Computed values

zinc blende BeO doped with 50% Mg on the cation sites, fully relaxed, single Be$_{24}$Mg$_{24}$O$_{48}$ SQS
functional: HSE06 on r2SCAN+rVV10 geometries
remark: not checked against measurements
valence band offset relative to the wurtzite phase (anion-aligned): -0.22 eV
conduction-band offset relative to the wurtzite phase, aligned at the anions: -0.14 eV